Simulation summary

Within LAK on r²SCAN geometries, an O atom (bonded to 2 In and 2 Zn; 2.57 Å from the defect) at an O vacancy holding one H (charge -1; as H on metal; the missing O was bonded to 2 In, 1 Ga and 1 Zn; nearest metals Zn at 1.8 Å, In at 1.8 Å, Ga at 1.9 Å, In at 2.7 Å and Ga at 3.3 Å) in amorphous InGaZnO4 (cooled at 270 K/ps) (remark: such values missed their lab check; a learned potential made the glass; it may ionize in a larger cell; metals trap two of the electrons, and in HSE06 such forms are almost never as stable as charge +1; includes a lasting rearrangement of the glass) is found to have a nuclear quadrupole coupling constant C_Q of ¹⁷O of 4.43 MHz.